DFT results

## Ag3Ru4Te8SeCl in Pm
DFT-r2SCAN results
formation enthalpy: -0.3 eV/atom

## HgZn2S3 in Fdd2
strained cells' levels (r²SCAN, without spin-orbit coupling) results
conduction-band deformation potential: 5.3 eV